Simulation summary

PBEsol gives cubic STO (uniaxial strain ε = -0.8% along [111]) a total energy per atom referenced to zero strain of 0.722 meV atom⁻¹ and a stress along the uniaxial loading direction (positive for tension) of -2.299 GPa.
PBEsol gives ZrGeSi2O8 in I-4, tetragonal ((001) in-plane biaxial strain of +0.75%) a total energy per atom referenced to zero strain of 1.360 meV atom⁻¹ and a mean in-plane stress σ∥ (positive = tensile) of 3.321 GPa.
MEAM (force field) gives Fe4CoNi in Amm2 (+2.25% shear strain between [010] and [100]) a total energy per atom referenced to zero strain of 2.425 meV atom⁻¹ and a tangential stress of 2.970 GPa.
PET-OMat-S (machine-learned potential) predicts that GeSi2N4 in Pm (-0.5% biaxial strain in the (100) plane) has a total energy per atom referenced to zero strain of 0.734 meV atom⁻¹ and a mean in-plane stress σ∥ (positive = tensile) of -2.069 GPa.
PBE gives ordered Ge0.5Si2.5N4 in Pm, monoclinic (uniaxial strain ε = +3% along [010]) a total energy per atom referenced to zero strain of 13.03 meV atom⁻¹ and a stress along the uniaxial loading direction (positive for tension) of 12.56 GPa.
r²SCAN predicts that TaNbW5Mo in R3m, rhombohedral ((0001) in-plane biaxial strain of -0.8%) has a total energy per atom referenced to zero strain of 3.015 meV atom⁻¹ and a mean in-plane stress σ∥ (positive = tensile) of -3.534 GPa.
PBEsol gives Zn5Ga in P-6m2, hexagonal (uniaxial strain ε = -4.5% along [1-100]) (remark: doubtful) a total energy per atom referenced to zero strain of 8.298 meV atom⁻¹.
SevenNet-0 (machine-learned potential) gives MnPtNi2 in Pmm2, orthorhombic ((010) in-plane biaxial strain of -2.4%) a total energy per atom referenced to zero strain of 9.078 meV atom⁻¹ and a mean in-plane stress σ∥ (positive = tensile) of -5.172 GPa.